formula  space group  functional  mass per unit volume [g cm⁻³]  cohesive energy of the solid [eV atom⁻¹]  D(EF) [per eV per atom]  experiment
cubic FeIr3  Pm-3m, cubic  r²SCAN  19.05  6.59  0.934  density 19.3 g/cm³ (chengdeite, X-ray density)